Computed values

We ran MS0 on orthorhombic Pb₂Mg₂STe₂Se (Amm2) and found that its heat of formation is -0.73 eV per atom.